crystal  case  method  result
ordered Ta0.25Nb0.75  (110)-oriented slab, approximately 12 Å thick  PBE  density of states within about 0.2 eV of the Fermi level 1.323 states/eV per atom
zircon gadolinium vanadate (110) surface  10.3 Å slab  PBE  largest spin moment on one atom 6.776 μB